At the r2SCAN level, an O vacancy in the near-interface region of SiO2 on polar-face 4H-SiC (1.7 Å from the C-face 4H-SiC (000-1) interface (interface 2) into the amorphous SiO2, bonded to 2 Si) (remark: one site in one model; a metastable level in HSE06; the same calculation in HSE06 missed its lab check) shows an ε(+2/+1) − E_VBM, 4H-SiC of 0.34 eV and an ε(+1/0) − E_VBM, 4H-SiC of 0.36 eV.